Simulation summary

DFT-HSE06 run on wurtzite AlN (P63mc), Al on N's site, charge -1, spin 1/2, about Cs symmetry, nucleus: Al with 3 N at 1.87 to 1.91 Å and 1 Al at 2.27 Å, 2.27 Å from the atom with the most spin, mean of 2 alike (remark: the isotropic part lacks core polarization) finished: smallest-magnitude principal component of A(²⁷Al) = 200 MHz, aluminum-27 A-tensor principal value ranked second by magnitude = 202 MHz, principal ²⁷Al hyperfine coupling of largest magnitude = 268 MHz
rev-vdW-DF2 run on splitting of surface-bound Mo(N(CH3)2)4 into the adsorbates Mo(CH3NCH2)(N(CH3)2)3 and H on the (110) face of molybdenum carrying 11.4 preadsorbed oxygen atoms per nm², slab area 1.75 × 10⁻¹⁴ cm² per cell (remark: this method missed its lab check on clean surfaces' barriers; the layer has a lower arrangement that the search missed; it binds differently on the clean surface) finished: ΔETS relative to the clean surface (gas-phase reference for both) = 2.08 eV
RPBE-D3//r2SCAN+rVV10 run on TiBr4 adsorbed on bare Ge(100), with buckled dimers (p(2×2)), coverage 0.78 per nm², intact (remark: the same calculation in r2SCAN+rVV10 missed its lab check) finished: adsorption energy E_ads (negative = exothermic) = -1.10 eV
ωB97M-V/SMD//B3LYP-D4 run on cleavage of the Si–N bond by aqueous HF2⁻ in the Si(OH)3-NHCH3 cluster model of SiCN, plus 3 explicit H2O, etchant conc. 1 M, proceeding associatively (remark: this method missed its lab check; ωB97M-V's Si-N barriers are far below those from measured etch rates) finished: ΔG‡ component at 25 °C from the electronic energy in vacuum = 81.7 kJ/mol, implicit-solvent correction to the activation free energy at 25 °C = -69.6 kJ/mol, zero-point correction to the Gibbs free energy barrier at 25 °C = 5.8 kJ/mol, ΔH_therm contribution to ΔG‡(25 °C) = -3.1 kJ/mol, -TΔS term in the Gibbs free energy barrier at 25 °C = 7.2 kJ/mol
ωB97M-V/SMD//B3LYP-D4 run on the second transition state in the aqueous cleavage of the Si-N bond of Si(OH)3-NH2 (a cluster model of silicon nitride) by HF with H3PO4, 3 further explicit waters, etchant at 1 mol/L, its parts already together, associative path; at this point: Si-N breaks finished: WBI of the Si–N bond to the leaving group = 0.10, partial charge on the central Si from IAO population analysis = 1.98 e, IAO atomic charge on the departing N atom = -0.85 e
DFT-PBEsol run on hydroxylated m-HfO2(-111) with 2.3 terminal and 2.3 bridging OH groups per nm², band of the Mo-C stretch of C bonded to Mo and O (one mode per cell) at the reacting site after the step Mo(CO)6 → Mo(CO)5* + CO, computational cell 1.3 nm² in area (remark: not checked against measurements; the product may have lower forms; rough, from few k-points) finished: infrared intensity per cell, sum of the two in-plane polarizations = 8.1 km/mol
r2SCAN+rVV10 run on monoclinic (P21/c) HfO2 with Ba on 3.12% of the cation sites and compensating vacancies on 1.56% of the O sites, clamped to the polar phase's (111) plane at +1% biaxial strain, in its own lowest orientation, one quasi-random Hf31BaO63 cell (remark: not checked against measurements) finished: mean strain-clamped static permittivity, electronic plus ionic = 18.6, ε⊥ at constant strain (long axis ≈55°, twofold axis ≈55° to the film normal, normal within the obtuse monoclinic angle) = 20.4, average high-frequency dielectric constant ε∞ = 4.72, ε_min^S (static, smallest principal value) = 16.1, intermediate principal static dielectric constant (strain-clamped) = 19.1, highest principal component of the static clamped-strain permittivity = 20.5
ωB97M-V/SMD//B3LYP-D4 run on the third intermediate in the aqueous cleavage of the Si-N bond of Si(NH2)3-NHSiF3 (a cluster model of silicon nitride) by H3PO4, 3 further explicit waters, etchant at 1 mol/L, associative path; at this point: adduct finished: WBI of the Si–N bond to the leaving group = 0.38, partial charge on the central Si from IAO population analysis = 1.73 e, IAO atomic charge on the departing N atom = -0.99 e, Si-O Wiberg bond order (new bond) = 0.63
optB88-vdW//rev-vdW-DF2 run on reaction Co(CH3NC(CH3)NCH2)(Me-amd)* → Co(Me-amd)* + CH3NC(CH3)NCH2* on Co(0001), Me-amd: N,N'-dimethylacetamidinate (remark: the same calculation in rev-vdW-DF2 missed its lab check) finished: energy barrier for the surface reaction from the adsorbed initial state = 0.89 eV
vdW-DF2 run on HfBr4 on θ = 0.5 ML O (threefold hollows, 2×1) on W(110), undissociated, 0.88 molecules/nm² (remark: partly dissociated, with a bond stretched by over 18%) finished: shortest bond from adsorbate Hf to surface O = 2.12 Å
PBE0-D3(BJ) run on gaseous SeCl(OMe) finished: permanent dipole moment = 1.85 D, energy of the highest occupied molecular orbital = -6.70 eV, calculated HOMO–LUMO gap = 4.71 eV, ZPVE = 113.7 kJ/mol, standard-state entropy at 298 K = 333 J/(mol K), harmonic wavenumber of the strongest infrared band = 1055 cm-1
r2SCAN+rVV10 run on o-ZrO2 (Pca21) with 6.25 cation % La filled layer by layer into adjacent cation planes stacked along [001] and compensating vacancies at 1.56% of the O positions, stress-free Zr30La2O63 supercell, uniform polarization switching through the Pbcm phase, oxygen passing through the cation planes (remark: this method missed its lab check; real films switch at far lower fields) finished: intrinsic coercive field from the maximum slope of the switching path, forward = 12.7 MV/cm, Ec,int from the path's maximum slope, backward direction = 13.3 MV/cm
DFT-PBEsol run on a single Ru adatom on two layers of pseudomorphic Ru on Ir(111) (remark: the same calculation in r2SCAN+rVV10 missed its lab check on metal adatoms; the added element's arrangement is assumed) finished: adsorption energy relative to the free atom (negative = bound) = -6.468 eV
ωB97M(2)//PBE0-D3(BJ) run on gas-phase reaction SnMe3(OEt) → SnHMe3 + MeCHO (remark: not checked against measurements) finished: ΔH‡_298K for a single step = 207.2 kJ/mol
B2GP-PLYP-D3(BJ)//ωB97X-D3(BJ) run on gas-phase dissociative electron attachment e⁻ + GeH3(OSiMe3) → GeH3⁻ + OSiMe3 (remark: not checked against measurements) finished: thermochemical onset at 0 K = 3.02 eV
B2GP-PLYP-D3(BJ)//ωB97X-D3(BJ) run on gas-phase DI channel e⁻ + WH2Cl3 → 2e⁻ + WH2Cl2⁺ + Cl (remark: not checked against measurements; a structure keeps a stray imaginary mode) finished: thermochemical onset at 0 K = 11.72 eV
r2SCAN+rVV10 run on Si22C22O33H66 model of organosilicate glass (SiCOH) with a methyl-to-silicon ratio of 1, one triplet O2 molecule, lowest-energy interstitial site of one cell, centre 2.71 Å from the nearest pristine host atom, shortest contact with the host O···H 2.53 Å, static configuration (remark: the glass is a bond-switching model; the search can miss sites where the gas takes an electron or reacts) finished: highest harmonic frequency of the guest (host atoms fixed) = 1640 cm-1, 2nd highest harmonic frequency from the guest-only partial Hessian = 90 cm-1, harmonic vibrational frequency of the guest's 3rd highest mode with the glass atoms frozen = 80 cm-1, 4th largest harmonic wavenumber of the guest species with the host immobilized = 70 cm-1, 5th largest harmonic wavenumber of the guest species with the host immobilized = 60 cm-1, 6th largest harmonic wavenumber of the guest species with the host immobilized = 50 cm-1
rev-vdW-DF2 run on solid Au(C11H20N2)(Me) (C11H20N2 has SMILES CC(C)(C)n1[c-][n+](C(C)(C)C)cc1), molecular crystal, SG P21/c, 8 f.u./primitive cell finished: ρ = 1.947 g cm⁻³, lattice parameter along the unique axis = 9.910 Å
ωB97M(2)//PBE0-D3(BJ) run on gas-phase reaction In(OEt)3 + NH3 → In(NH2)(OEt)2 + EtOH (remark: not checked against measurements; the saddle lies below the separated products; the reactants first form a complex; the barrier from the reactants' complex may be much higher) finished: one-step activation enthalpy at 298 K relative to the separated reactants = -37.9 kJ/mol
r2SCAN on r2SCAN+rVV10 geometries run on pristine Cu(111), Al atom (bonded to 3 Br, and to 3 Cu of the surface) of intact adsorbed AlBr3, adsorbate coverage of 1.14 per nm² finished: Bader charge on Al in the ground state = 1.89 e, net Bader charge of the core-ionized aluminum atom, core-hole charge included = 1.21 e, number of electrons gained by the adsorbate on core-hole formation from Bader analysis, which overestimates the charge transfer = 1.25
DFT-r2SCAN run on interstitial H in amorphous In-Ga-Sn-Zn oxide (In:Ga:Sn:Zn = 2:1:1:2), charge -1, H bonded to an O whose neighbours are Zn at 1.94 Å, Zn at 2.02 Å, In at 2.64 Å, next O at 1.92 Å from the H (remark: a learned potential made the glass; this method's wavenumbers just missed their lab check) finished: harmonic O–H stretch wavenumber = 3512 cm-1, oxygen–hydrogen bond length = 0.974 Å, QB(H) = 0.57 e
PW6B95-D3(BJ)//ωB97X-D3(BJ) run on the reactant complex of the gas-phase reaction HfCpCl3 + Si(NH2)4 → Hf(NHSi(NH2)3)Cl3 + CpH, singlet; second reactant: a molecular model of an amino group; surface modeled: silicon nitride (remark: not checked against measurements) finished: enthalpy at 298 K with respect to the infinitely separated reactants = -132.5 kJ/mol
RPBE//rev-vdW-DF2 run on the reaction CH3N* → CH3* + N* on Si-terminated IrSi(011) (axes b < a < c) finished: energy barrier for the surface reaction from the adsorbed initial state = 2.13 eV
rev-vdW-DF2 run on the reaction SiBr2N(CH3)2* → N(CH3)2* + SiBr2* on Si-terminated Mo3Si(110) finished: d(N–Si) at the transition state for the bond being cleaved = 2.77 Å, TS imaginary mode frequency with a frozen slab (absolute value) = 117 cm-1, Q_ads^TS (Bader, net) = -0.88 e, ZPE correction to the forward barrier = -0.06 eV
DFT-r2SCAN run on Y,Si-codoped t-ZrO2 (P42/nmc) with 12.5% Y and 6.25% Si on the cation sublattice and 3.12% of O sites vacant for charge compensation, fully relaxed, single Zr26Y4Si2O62 SQS (remark: not checked against measurements; the tetragonal cell has distorted in this method) finished: shortest edge length of the pseudo-cubic unit cell = 5.147 Å, intermediate-length cell edge in the pseudocubic setting = 5.153 Å, maximum pseudocubic lattice parameter = 5.161 Å
B2GP-PLYP-D3(BJ)//ωB97X-D3(BJ) run on the gas-phase dissociative electron attachment e⁻ + C2F5 → CF3⁻ + CF2, parent molecule: pentafluoroethyl radical (remark: not checked against measurements) finished: thermochemical onset at 0 K = 0.77 eV
ωB97M-V//r2SCAN+rVV10 with a CCSD(T) cluster correction run on H/Si(111), reaction Si3H8(g) + H* → SiH3* + Si2H6(g) (exchange with a surface group; the molecule's Si atom gives one of its own H atoms to the leaving group, and takes the surface's) at a surface Si atom, slab model with a 1.15 nm² lateral cell (remark: not checked against measurements) finished: adsorption energy before reaction (negative if bound) = -0.39 eV, reaction energy from separated reactants to separated products = -0.30 eV, reaction energy from separated reactants to adsorbed products, before desorption = -0.63 eV, desorption energy of the gaseous product = 0.32 eV
LAK on r2SCAN geometries run on amorphous In-Ga-Zn oxide (In:Ga:Zn = 3:1:1), In atom (bonded to 5 O; to 6 O without the defect; 3.01 Å from the defect) at an O vacancy holding one H (charge +1; as H on metal; the missing O was bonded to 1 In and 3 Zn; nearest metals Zn at 2.0 Å, Zn at 2.1 Å, Zn at 2.4 Å, In at 2.5 Å and In at 3.0 Å) (remark: such values missed their lab check, which had only other elements; a learned potential made the glass; the sign means little, as η is near 1) finished: indium-115 quadrupolar coupling C_Q = -232 MHz
DFT-HSE06 run on 2H-MoTe2 (P6_3/mmc), substitutional Cl impurity at the Te site (remark: a less sure level; a lower state may be missing; this method missed its lab check) finished: trap level Et − Ev (+1/0) = 0.84 eV, trap depth Ec − Et (+1/0) = 0.37 eV
scalar-relativistic r2SCAN run on isolated neutral Cd–Ta atom pair, collision treated classically, repulsive wall only, lowest state found, as a function of relative translational energy (remark: not checked against measurements) finished: σm at 100 eV = 5.29 Å², σm at 300 eV = 3.42 Å², σm at 1000 eV = 2.00 Å², σm at 3000 eV = 1.13 Å²
ωB97M-V with measured sublimation enthalpies and rev-vdW-DF2's formation energy of the solid run on reaction Ir(acac)(CO)2(g) + Al(CH3)3(g) → IrAl(s) + CH3C(O)CHCCH2(g) + 2/3 CH3CCH(g) + 3 CO(g) + 11/3 H2(g), acac: acetylacetonate (remark: this method missed its lab check) finished: heat of reaction at 298 K (ΔH) = 3.87 eV
LC-ωPBE-D3(BJ)/SMD//B3LYP-D4 run on acetic acid-assisted cleavage of the Si-Si bond in the Si model cluster Si(SiH3)2(OH)-SiH3 by HF in water, with 3 extra water molecules treated explicitly, 1 mol L⁻¹ preassembled etchant, via an associative pathway (remark: this method missed its lab check; the change with temperature is unreliable) finished: base-10 logarithm of the per-bond Eyring rate in s⁻¹ at 80 °C and a pre-associated etchant concentration of 1 mol L⁻¹ = -3.7